| Formula | Case | Functional | Remark | Result |
|---|---|---|---|---|
| InAlP2 (P-4m2) with a substitutional Cd concentration of 6.8×10²⁰/cm³ (6.25% of In lattice sites) | long-range-ordered alloy, regularly spaced neutral dopants, constrained to the pristine r2SCAN cell, no SO coupling | HSE06 on r2SCAN geometries | not checked against measurements | distance of the Fermi level below the top of the valence band when as many holes are added to the undoped host's rigid bands 0.219 eV; D(EF) for rigid bands of the pure host at matched hole density 6.5e+21 per eV per cm³ |
| calcium-doped InAs (F-43m) with a dopant concentration of 2.8×10²⁰ atoms/cm³ (1.56% of the indium replaced) | without spin-orbit coupling, r2SCAN+rVV10 cell size and shape kept as before doping, periodically spaced neutral dopants | r2SCAN | not checked against measurements | VBM position above EF 0.104 eV; energy difference between the conduction band edge and the Fermi level (Ec − EF) 0.282 eV |
| lithium-doped ZnSe (F-43m) with a dopant concentration of 6.9×10²⁰ atoms/cm³ (3.12% of the zinc replaced) | periodically doped with neutral impurities, r2SCAN cell parameters from before doping, excluding SOC | HSE06 on r2SCAN geometries | not checked against measurements | VBM position above EF 0.145 eV; energy difference between the conduction band edge and the Fermi level (Ec − EF) 2.561 eV |
| mercury-doped InSb (F-43m) with a dopant concentration of 4.5×10²⁰ atoms/cm³ (3.12% of the indium replaced) | without spin-orbit coupling, r2SCAN+rVV10 cell size and shape kept as before doping, periodically spaced neutral dopants | HSE06 on r2SCAN geometries | not checked against measurements | VBM position above EF 0.199 eV; energy difference between the conduction band edge and the Fermi level (Ec − EF) 0.453 eV |
| InAlP2 (P-4m2) with a substitutional Be concentration of 6.8×10²⁰/cm³ (6.25% of Al lattice sites) | long-range-ordered alloy, regularly spaced neutral dopants, constrained to the pristine r2SCAN cell, no SO coupling | TASK on r2SCAN geometries | not checked against measurements | VBM position above EF 0.216 eV; energy difference between the conduction band edge and the Fermi level (Ec − EF) 2.777 eV |
| GaAs (space group F-43m) doped with Ca to 1.4×10²¹ cm⁻³ (6.25% substitution of Ga) | periodically doped with neutral impurities, r2SCAN cell parameters from before doping, excluding SOC | TASK on r2SCAN geometries | not checked against measurements | distance of the Fermi level below the top of the valence band when as many holes are added to the undoped host's rigid bands 0.364 eV; D(EF) for rigid bands of the pure host at matched hole density 6.1e+21 per eV per cm³ |
| 2H-WS2 (P63/mmc) substitutionally doped with antimony to 7.7×10²⁰ cm⁻³ (2.08% of the sulfur sites) | bulk layered host at its undoped r2SCAN+rVV10 lattice constants, regularly spaced neutral dopants, without spin-orbit effects | LAK on r2SCAN+rVV10 geometries | not checked against measurements | distance of the Fermi level below the top of the valence band when as many holes are added to the undoped host's rigid bands 0.437 eV; D(EF) for rigid bands of the pure host at matched hole density 3e+21 per eV per cm³ |
| AlP (space group F-43m) doped with Cd to 1.5×10²¹ cm⁻³ (6.25% substitution of Al) | periodically doped with neutral impurities, r2SCAN cell parameters from before doping, excluding SOC | TASK on r2SCAN geometries | not checked against measurements | distance of the Fermi level below the top of the valence band when as many holes are added to the undoped host's rigid bands 0.213 eV; D(EF) for rigid bands of the pure host at matched hole density 1.1e+22 per eV per cm³ |
| GaAlAs2 (P-4m2) with a substitutional C concentration of 6.8×10²⁰/cm³ (3.12% of As lattice sites) | long-range-ordered alloy, regularly spaced neutral dopants, constrained to the pristine r2SCAN cell, no SO coupling | TASK on r2SCAN geometries | not checked against measurements | Fermi energy measured down from the top of the valence band in the dopant-free host with as many holes and a uniform neutralizing background 0.192 eV |
| GaAs (F-43m) with Ca on 3.12% of the Ga sites (6.9×10²⁰ cm⁻³) | periodic array of neutral dopants, at the undoped r2SCAN lattice, no spin-orbit coupling | HSE06 on r2SCAN geometries | not checked against measurements | Fermi energy measured down from the top of the valence band in the dopant-free host with as many holes and a uniform neutralizing background 0.232 eV |
| 2H-WSe2 (P63/mmc) with V on 12.5% of the W sites (2.0×10²¹ cm⁻³) | bulk layered crystal, periodic array of neutral dopants, at the undoped r2SCAN+rVV10 lattice, no spin-orbit coupling | r2SCAN on r2SCAN+rVV10 geometries | not checked against measurements; the sampled k-points may miss some valleys | Fermi energy measured down from the top of the valence band in the dopant-free host with as many holes and a uniform neutralizing background 0.461 eV |
| Zn-substituted Ge (Fd-3m, dopant site fraction 3.12%, dopant density 1.4×10²¹ cm⁻³) | periodically doped with neutral impurities, r2SCAN cell parameters from before doping, excluding SOC, CB edge read at the L point | LAK on r2SCAN geometries | not checked against measurements | distance of the Fermi level below the top of the valence band when as many holes are added to the undoped host's rigid bands 0.717 eV; D(EF) for rigid bands of the pure host at matched hole density 7e+21 per eV per cm³ |